DFT results

According to rev-vdW-DF2, *SiBrI<sub>2</sub> → *SiI<sub>2</sub> + *Br on NbSi<sub>2</sub>(10-12) (Si-terminated) has a d(Br–Si) at the transition state for the bond being cleaved of 2.71 Å, an imaginary frequency of the transition state (magnitude, rigid slab) of 68 1/cm, a net Bader charge of the adsorbate at the transition state of -0.59 e and a zero-point energy correction to the forward activation energy of -0.01 eV.
At the rev-vdW-DF2 level, the reaction SiH2Br2* → SiH2Br* + Br* on Si-terminated hexagonal MoSi2(10-11) (remark: the saddle is mainly another motion than the bond's breaking; further bonds break past the saddle) shows a d(Br–Si) at the transition state for the bond being cleaved of 2.24 Å, an imaginary frequency of the transition state (magnitude, rigid slab) of 20 1/cm, a net Bader charge of the adsorbate at the transition state of -0.05 e and a zero-point energy correction to the forward activation energy of -0.02 eV.
At the rev-vdW-DF2 level, dissociation of adsorbed SiBrI<sub>2</sub> into SiI<sub>2</sub>* and Br* on Si-terminated t-WSi<sub>2</sub>(112) (tetragonal) (remark: the saddle has no imaginary mode on a rigid slab) shows a d(Br–Si) at the transition state for the bond being cleaved of 2.69 Å, a net Bader charge of the adsorbate at the transition state of -0.53 e and a zero-point energy correction to the forward activation energy of -0.01 eV.